Calculated properties

At the ωB97X-D3(BJ) level, the transition state of the gas-phase reaction HfCpCl3 + cyclo[OSiH2OSiH2OSiH2] → Hf(OSiH2OSiH2OSiH2(cyclo[CHCHCHCHCH]))Cl3 (singlet path; second reactant: a molecular model of a siloxane ring of three Si; surface modeled: silica) (remark: another of the model's groups binds in the highest saddle, which may lie too low) shows a MBO(C–Si) for the additional bond between reactants 1 and 2 of 0.34 and a Σq_Hirshfeld (atoms of reactant 1) of -0.03 e.